DFT results

Task: estimate the rev-vdW-DF2 result for the splitting of adsorbed AlH(CH<sub>3</sub>)<sub>2</sub> into adsorbed Al(CH<sub>3</sub>)<sub>2</sub> and one hydrogen adatom on the Al-terminated (001) face of theta-phase CuAl<sub>2</sub> precovered with chlorine at an areal density of 9.6 atoms/nm² (lateral cell area: 1.46 nm²) (remark: this method missed its lab check on clean surfaces' barriers; the layer has a lower arrangement that the search missed; the surface itself rearranges; the layer rearranges into a higher form than its reference, and a lower one may exist; may include a further rebuilding of the surface; any barrier to entering the layer is left out).
Answer: energy of the transition state relative to the gas-phase reactant -0.95 eV

Q: What does r²SCAN+rVV10//rev-vdW-DF2 give for splitting of Mo(CO)₆* into Mo(CO)₅* and CO* on the (321) face of molybdenum with preadsorbed oxygen at 10.8 × 10¹⁴ cm⁻² (slab area 1.67 × 10⁻¹⁴ cm² per cell) (remark: the same calculation in rev-vdW-DF2 missed its lab check on clean surfaces' barriers; the layer rearranges into a higher form than its reference, and a lower one may exist; any barrier to entering the layer is left out)?
A: The energy of the transition state relative to the gas-phase reactant is -0.63 eV.

Q: What does RPBE//rev-vdW-DF2 give for bond cleavage in CH<sub>3</sub>OH* yielding CH<sub>3</sub>O* and H* on the (10-15) facet of Ru after preadsorption of 1.8 C5H4Et per nm² (lateral cell area: 1.69 nm²) (remark: any barrier to entering the layer is left out)?
A: The energy of the transition state relative to the gas-phase reactant is 0.46 eV.

Q: What does rev-vdW-DF2 give for the reaction SiH3N(CH3)2* → N(CH3)2* + SiH3* on Ni/Si-terminated NiSi(111) precovered with 3.5 N(CH3)2 per nm² (lateral cell area: 1.16 nm²) (remark: this method missed its lab check on clean surfaces' barriers; the barrier may be far too high, as the path may not begin at the reactant's lowest pose; the layer rearranges into a higher form than its reference, and a lower one may exist; getting through the layer probably has a higher barrier)?
A: The energy of the transition state relative to the gas-phase reactant is 0.38 eV.

Task: estimate the rev-vdW-DF2 result for the dissociation of adsorbed CH<sub>3</sub>OH into adsorbed CH<sub>2</sub>OH and H on O-precovered Ir(111) (9.7 O atoms per nm²) (lateral cell area: 1.03 nm²) (remark: this method missed its lab check on clean surfaces' barriers; the barrier may be too high, as the path starts above the reactants' lowest state; the layer rearranges into a higher form than its reference, and a lower one may exist; the search may have missed a lower arrangement of the layer).
Answer: energy of the transition state relative to the gas-phase reactant 0.67 eV and energy of the transition state less that on the clean surface, both relative to the gas 0.66 eV

Q: What does RPBE//rev-vdW-DF2 give for the reaction Al(EtCp)(CH3)2* → Al(EtCp)(CH3)* + CH3* on Al/Ru-terminated RuAl(110) (remark: the top lies below the separated reactants or products)?
A: The energy of the transition state relative to the gas-phase reactant is -0.80 eV.

Task: estimate the optB88-vdW//rev-vdW-DF2 result for the reaction Al(CH3CH(CH2)CH3)2(Cp)* → Al(CH3CH(CH2)CH3)2* + (Cp)* on Al-terminated Ni2Al3(10-11) (remark: the same calculation in rev-vdW-DF2 missed its lab check).
Answer: energy of the transition state relative to the gas-phase reactant -1.91 eV

Task: estimate the optB88-vdW//rev-vdW-DF2 result for AlCl₃* → AlCl₂* + Cl* on Al/Co-terminated CoAl(110) with 6.6 Cl per nm² already adsorbed (slab area 0.91 × 10⁻¹⁴ cm² per cell) (remark: the same calculation in rev-vdW-DF2 missed its lab check on clean surfaces' barriers; the saddle has no imaginary mode on a rigid slab; the layer rearranges into a higher form than its reference, and a lower one may exist; any barrier to entering the layer is left out).
Answer: energy of the transition state relative to the gas-phase reactant -0.30 eV